First-principles data

Ba2TiSnO6 (P4/mmm) by MACE-MPA-0 (machine-learned potential) -> mean atomic volume 13.8 Å³/atom